Ru-Sn compound RuSn [#221], (110)-oriented surface, film 9.0 angstroms in thickness by r²SCAN (remark: doubtful) -> work function 4.62 eV
Mg-Rh-Sn compound Mg2RhSn [#194], Pd dopant on a Rh site, substituted fraction x = 1/8 by r²SCAN -> density of states within about 0.4 eV of the Fermi level 0.328 states/eV per atom
CuS2C2O6F6 [#2] by vdW-DF2 -> magnetic moment 0.06 μB/atom
Hf-Fe-In compound Hf3Fe2In [#123], (101)-oriented surface, film 11.7 angstroms in thickness by r²SCAN -> work function 3.67 eV
Ba2Se3 [I41md], (110) surface, 12.8 Å film by HSE06 -> surface energy 0.33 J/m2
Ni-Ag-In compound NiAgIn4 [#123], neutral antisite Ni on the In sublattice, 24-atom supercell, referenced to the pure elements by rMS-RPBEl (remark: doubtful: it includes the strain energy of another functional's geometry) -> formation energy 1.19 eV
ordered Sn0.5Ge0.25Si0.25(010) [#6], 10.6 Å thick hydrogen-passivated film by PBEsol -> calculated smallest direct gap 0.956 eV
La-Pd-Zn compound La2Pd5Zn2 [#123], neutral interstitial Zn, 36-atom supercell, referenced to the pure elements by r²SCAN+SOC (remark: doubtful: it includes the strain energy of another functional's geometry) -> formation energy 1.05 eV
BaMg2FeH8 [P-3m1], (10-10) surface, 3.9 Å film by PBEsol -> electron affinity 2.29 eV
Cs3CdCl5 [I4/mcm], neutral Cs vacancy (8-fold site), 36-atom cell, from the pure elements by AM05 (remark: doubtful: it includes the strain energy of another functional's geometry) -> formation energy 5.20 eV
TiSi3C4 [P3m1], Ta substituting for Ti (site 2 of 2), 12.5% Ta by PBEsol -> net spin moment of the cell 0.989 μB, largest spin moment on one atom 0.096 μB
ordered LaIn0.25Ga0.75O3 [#2] by SevenNet-l3i5 (machine-learned potential) -> formation energy -2.63 eV/atom
Sr-Ca compound Sr4Ca3 [#139], (110)-oriented surface, film 9.7 angstroms in thickness by r²SCAN -> surface energy 0.42 J/m2
HgTl2SnI4 (mercury thallium tin iodide) [#12], (010)-oriented surface, film 4.6 angstroms in thickness by HSE06 -> calculated band gap 3.00 eV
rock-salt InAs(001) [#225], film 11.3 angstroms in thickness by vdW-DF-cx -> work function 4.56 eV [experimental value: InAs (zincblende, F-43m): work function 4.55 eV]
Mg-Ga compound MgGa2 [#139], (110)-oriented surface, film 4.3 angstroms in thickness by GAM -> surface energy 0.77 J/m2